Computed values

Neutral antisite Sb on the Se sublattice in a sheet of Sb₂SeTe₂ (35-atom supercell) was studied in DFT-PBEsol, where its distance between the outermost atomic planes equals 7.615 Å, its average outward displacement of the defect's nearest neighbors equals -0.076 Å and its largest displacement of a host atom equals 0.094 Å.
Neutral antisite Ga on the Se sublattice in a sheet of Ga₂TeSe (36-atom supercell) was studied in DFT-PBE, where its distance between the outermost atomic planes equals 4.978 Å, its average outward displacement of the defect's nearest neighbors equals 0.114 Å and its largest displacement of a host atom equals 0.164 Å.
Within DFT-PBEsol, neutral antisite Cr on the Te sublattice (site 2 of 4) in a sheet of VCr₂SeSTe₄ (27-atom supercell) (remark: not the ground state; doubtful) is found to have a distance between the outermost atomic planes of 3.895 Å, an average outward displacement of the defect's nearest neighbors of 0.065 Å and a largest displacement of a host atom of 0.198 Å.
Within DFT-PBE, P substituting for Se (next to 3 Sb) in a sheet of InSbSe3 (8.33% P) is found to have a distance between the outermost atomic planes of 6.729 Å, an avg. dopant–NN distance (3 neighbors) of 2.641 Å and a per-atom area change ΔA/A0 of -1.817 %.
A neutral Co monovacancy in a sheet of CoCrS₂Br₂ (36-atom supercell) was studied in DFT-PBEsol, where its distance between the outermost atomic planes equals 5.476 Å, its average outward displacement of the defect's nearest neighbors equals 0.144 Å and its largest displacement of a host atom equals 0.344 Å.
Br substituting for Se (next to 1 Hf and 2 Nb) in a sheet of HfNbSe4 (4.17% Br) was studied in DFT-PBE (remark: doubtful: the cells may differ in a second way, such as a distortion that only some of them made, so their differences needn't come from the stated change), where its distance between the outermost atomic planes equals 3.446 Å, its avg. dopant–NN distance (3 neighbors) equals 2.879 Å and its per-atom area change ΔA/A0 equals 0.762 %.
A neutral S vacancy in a sheet of WSTe (36-atom cell) was studied in DFT (r2SCAN), where its distance between the outermost atomic planes equals 3.474 Å, its average outward displacement of the defect's nearest neighbors equals -0.033 Å and its largest displacement of a host atom equals 0.092 Å.
Within DFT-PBEsol, a neutral Ga-on-Se antisite in a sheet of GaSe (36-atom cell) is found to have a distance between the outermost atomic planes of 4.914 Å, an average outward displacement of the defect's nearest neighbors of 0.187 Å and a largest displacement of a host atom of 0.216 Å.
Within r²SCAN+rVV10, a sheet of β-H₂NiO₂ (4L) is found to have a distance between the outermost atomic planes of 17.35 Å and an average interlayer spacing of 4.467 Å.
A neutral Br vacancy in a sheet of TiPBr (36-atom cell) was studied in DFT (r2SCAN), where its distance between the outermost atomic planes equals 3.085 Å, its average outward displacement of the defect's nearest neighbors equals 0.191 Å and its largest displacement of a host atom equals 0.213 Å.
A neutral Ge-on-S antisite in a sheet of GeS (32-atom cell) was studied in DFT (r2SCAN), where its distance between the outermost atomic planes equals 3.080 Å, its average outward displacement of the defect's nearest neighbors equals 0.118 Å and its largest displacement of a host atom equals 0.347 Å.
Neutral antisite S on the Sb sublattice (site 2 of 2) in a sheet of GeSb₂S₄ (28-atom supercell) was studied in rev-vdW-DF2, where its distance between the outermost atomic planes equals 10.36 Å, its average outward displacement of the defect's nearest neighbors equals 0.104 Å and its largest displacement of a host atom equals 1.129 Å.
N substituting for C in a sheet of C (under +1.5% of biaxial strain in its plane, 12.5% N) was studied in DFT-PBEsol, where its distance between the outermost atomic planes equals 0.000 Å, its avg. dopant–NN distance (3 neighbors) equals 1.442 Å and its per-atom area change ΔA/A0 equals 0.000 %.
Within DFT (r2SCAN), Al substituting for Ge (site 3 of 3) in a sheet of GeAs (8.33% Al) is found to have a distance between the outermost atomic planes of 5.049 Å, an avg. dopant–NN distance (4 neighbors) of 2.505 Å and a per-atom area change ΔA/A0 of -0.607 %.
Neutral antisite Ga on the Se sublattice in a sheet of Ga₂SeS (36-atom supercell) was studied in DFT-PBE, where its distance between the outermost atomic planes equals 4.859 Å, its average outward displacement of the defect's nearest neighbors equals 0.192 Å and its largest displacement of a host atom equals 0.219 Å.
Within DFT-PBEsol, a neutral Sb vacancy (site 2 of 2) in a sheet of GeSb2STe3 (28-atom cell) is found to have a distance between the outermost atomic planes of 10.41 Å, an average outward displacement of the defect's nearest neighbors of -0.061 Å and a largest displacement of a host atom of 0.245 Å.
Within DFT-PBEsol, neutral antisite Te on the Bi sublattice in a sheet of SrBiTe₂F (20-atom supercell) (remark: doubtful: the k-mesh, or the interpolation on it, may be too coarse) is found to have a distance between the outermost atomic planes of 12.25 Å, an average outward displacement of the defect's nearest neighbors of -0.011 Å and a largest displacement of a host atom of 0.060 Å.
Within DFT-PBEsol, a neutral Br monovacancy in a sheet of BaBrI (36-atom supercell) is found to have a distance between the outermost atomic planes of 3.368 Å, an average outward displacement of the defect's nearest neighbors of -0.017 Å and a largest displacement of a host atom of 0.089 Å.
Within DFT-PBE, Cd substituting for In in a sheet of InGaSeTe (doped with 11.1% cadmium) is found to have a distance between the outermost atomic planes of 5.414 Å, an avg. dopant–NN distance (4 neighbors) of 2.779 Å and a per-atom area change ΔA/A0 of -1.994 %.
Sb substituting for Se in a sheet of W3S4Se2 (12.5% Sb) was studied in DFT-PBE, where its distance between the outermost atomic planes equals 3.655 Å, its avg. dopant–NN distance (3 neighbors) equals 2.790 Å and its per-atom area change ΔA/A0 equals 0.034 %.
A neutral Bi monovacancy (site 3 of 3) in a sheet of Bi₃SbS₆ (30-atom supercell) was studied in DFT-PBE, where its distance between the outermost atomic planes equals 5.600 Å, its average outward displacement of the defect's nearest neighbors equals 0.351 Å and its largest displacement of a host atom equals 0.612 Å.
P substituting for Se (site 3 of 3) in a sheet of W2MoS3Se3 (11.1% P) was studied in DFT-PBEsol, where its distance between the outermost atomic planes equals 3.474 Å, its avg. dopant–NN distance (3 neighbors) equals 2.408 Å and its per-atom area change ΔA/A0 equals -0.052 %.
Within DFT-PBE, a neutral Cd monovacancy in a sheet of CdNiTiTe₄ (28-atom supercell) is found to have a distance between the outermost atomic planes of 10.87 Å, an average outward displacement of the defect's nearest neighbors of -0.204 Å and a largest displacement of a host atom of 0.479 Å.
A neutral Te-on-Se antisite in a sheet of MoSeTe (36-atom cell) was studied in DFT-PBE, where its distance between the outermost atomic planes equals 3.764 Å, its average outward displacement of the defect's nearest neighbors equals 0.025 Å and its largest displacement of a host atom equals 0.093 Å.
Within DFT-PBE, P substituting for Se in a sheet of HfSeTe (under +2.4% of biaxial strain in its plane, 8.33% P) is found to have a distance between the outermost atomic planes of 3.635 Å, an avg. dopant–NN distance (3 neighbors) of 2.535 Å and a per-atom area change ΔA/A0 of 0.000 %.
A neutral Te monovacancy (next to 1 Te and 2 Zr) in a sheet of ZrTe₅ (zirconium pentatelluride) (36-atom supercell) was studied in DFT-PBE, where its distance between the outermost atomic planes equals 5.577 Å, its average outward displacement of the defect's nearest neighbors equals -0.397 Å and its largest displacement of a host atom equals 1.348 Å.
A neutral Sn monovacancy in a sheet of SnO (tin monoxide) (36-atom supercell) was studied in DFT-PBE, where its distance between the outermost atomic planes equals 2.430 Å, its average outward displacement of the defect's nearest neighbors equals 0.293 Å and its largest displacement of a host atom equals 0.298 Å.
Within DFT-PBE, Al substituting for Ge in a sheet of GeSe₂ (germanium diselenide) (doped with 25% aluminum) is found to have a distance between the outermost atomic planes of 3.169 Å, an avg. dopant–NN distance (4 neighbors) of 2.418 Å and a per-atom area change ΔA/A0 of -2.263 %.
Within DFT-PBE, neutral antisite Bi on the Sb sublattice in a sheet of BiSbTe₃ (20-atom supercell) is found to have a distance between the outermost atomic planes of 7.557 Å, an average outward displacement of the defect's nearest neighbors of 0.055 Å and a largest displacement of a host atom of 0.081 Å.
Within DFT-PBEsol, Sb substituting for Te in a sheet of B2CTe (25% Sb) is found to have a distance between the outermost atomic planes of 3.235 Å, an avg. dopant–NN distance (3 neighbors) of 2.278 Å and a per-atom area change ΔA/A0 of -1.001 %.
A neutral Te-on-S antisite (3-fold site) in a sheet of GeSb2S2Te2 (28-atom cell) was studied in DFT-PBE, where its distance between the outermost atomic planes equals 10.91 Å, its average outward displacement of the defect's nearest neighbors equals 0.129 Å and its largest displacement of a host atom equals 0.424 Å.
Within DFT (r2SCAN), a neutral Ni monovacancy in a sheet of NiGa₂S₄ (nickel gallium sulfide) (28-atom supercell) is found to have a distance between the outermost atomic planes of 8.995 Å, an average outward displacement of the defect's nearest neighbors of 0.005 Å and a largest displacement of a host atom of 0.079 Å.